First-principles data

At the DFT (r2SCAN) level, Cd1 Pd6 Zn1 (space group P4/mmm) shows an E_form of -0.32 eV per atom.

At the DFT (PBE) level, Ce2CoNi3 (space group R-3m) shows an E_form of -0.34 eV per atom.